crystal & space group & functional & net spin moment [μ_B/atom] \\
\hline
Ca₂CuIn & Cmcm & r2SCAN & 0.00 \\
ZnInHfN₃ & Cc & r2SCAN & 0.00 \\
MgMn₂MoO₆ & Ibca & r2SCAN+U & 0.00 \\
SrCdI₄ & Cmcm & r2SCAN & 0.00 \\